## MnCuP [P4222], transition: Néel
r²SCAN fit to orders results
Curie–Weiss temperature ΘCW from exchange parameters fitted to magnetic orderings: -1636 K

## Mn2F5 [No. 20]
r²SCAN+U fit to orders results
Curie–Weiss temperature ΘCW from exchange parameters fitted to magnetic orderings: 172 K
lab value: Mn2F5 (phase not stated): Curie-Weiss temperature = -45 K (magnetic susceptibility)

## β-FeNaO2, transition: Néel
r²SCAN fit to orders results
Curie–Weiss temperature ΘCW from exchange parameters fitted to magnetic orderings: -1778 K
magnon bandwidth W from a fit to the energies of magnetic configurations: 171 meV
magnon velocity from energy mapping: 52.3 km/s

## Cr3RbO8 [No. 147]
r²SCAN+U fit to orders results
Curie–Weiss temperature ΘCW from exchange parameters fitted to magnetic orderings: 28 K

## CoNiF6 [No. 14]
r²SCAN+U fit to orders results
Curie–Weiss temperature ΘCW from exchange parameters fitted to magnetic orderings: -319 K

## AgCoF3 [P21/m], transition: Néel
r²SCAN+U fit to orders results
Curie–Weiss temperature ΘCW from exchange parameters fitted to magnetic orderings: -28 K

## FeZnOCl3 [No. 25], transition: Néel
r²SCAN+U+rVV10 fit to orders results
Curie–Weiss temperature ΘCW from exchange parameters fitted to magnetic orderings: -631 K
magnon bandwidth W from a fit to the energies of magnetic configurations: 52 meV

## NiVO(PO4) [C2/c], transition: Curie
r²SCAN+U fit to orders results
Curie–Weiss temperature ΘCW from exchange parameters fitted to magnetic orderings: 62 K

## TiMnO2F2 [No. 109], transition: Néel
r²SCAN+U fit to orders results
Curie–Weiss temperature ΘCW from exchange parameters fitted to magnetic orderings: -14 K

## MoCsCl4 [No. 123], transition: Néel
r²SCAN+U+rVV10 fit to orders results
Curie–Weiss temperature ΘCW from exchange parameters fitted to magnetic orderings: -333 K
magnon bandwidth W from a fit to the energies of magnetic configurations: 55 meV
magnon velocity from energy mapping: 28.6 km/s

## LiCr15O16 [Pmmm], transition: Curie
r²SCAN+U fit to orders results
Curie–Weiss temperature ΘCW from exchange parameters fitted to magnetic orderings: -923 K
magnon bandwidth W from a fit to the energies of magnetic configurations: 150 meV

## CoZnGeS4 [No. 121], transition: Néel
r²SCAN fit to orders results
Curie–Weiss temperature ΘCW from exchange parameters fitted to magnetic orderings: -580 K
magnon bandwidth W from a fit to the energies of magnetic configurations: 74 meV
magnon velocity from energy mapping: 25.3 km/s